Rb₂PtC₂ (space group P-3m1, No. 164) / HSE06 / calculated energy band gap 1.8 eV
Sc₂Ti₂O₇ (space group C2/m, No. 12) / HSE06 / calculated energy band gap 5.5 eV
AgZn₂InTe₄ (space group I-42m, No. 121) / DD-r2SCANH with spin-orbit coupling / calculated energy band gap 1.4 eV
ZnGa2GeAs4 (space group I-42m) / HSE06 / calculated energy band gap 1.3 eV
Mg5CdS6 (space group C2/m) / r2SCAN / calculated energy band gap 2.6 eV
Nb₂N (space group Pnma, No. 62) / r2SCAN / calculated energy band gap 0.0 eV; vs expt.: Nb2N (hexagonal, P63/mmc): band gap = 0 eV (a metal, no gap)
Li₂AgIn (space group F-43m, No. 216) / r2SCAN / calculated energy band gap 0.0 eV
KTbPdO₃ (space group C2/m, No. 12) / r2SCAN (remark: 4f levels left out) / calculated energy band gap 1.0 eV
AgCdGaTe₃ (space group C222₁, No. 20) / HSE06 / calculated energy band gap 1.2 eV
As₂TeSe₆ (space group C2/m, No. 12) / r2SCAN+rVV10 / calculated energy band gap 0.0 eV
Ga₃AlP₄ (space group P-43m, No. 215) / DD-r2SCANH with spin-orbit coupling / calculated energy band gap 2.4 eV
CoTi₇V₁₆O₃₂ (space group I-42m, No. 121) / r2SCAN+U / calculated energy band gap 0.0 eV